1. MgScPt (Pnma), (001) surface, 16.5 Å film: HSE work function 3.3 eV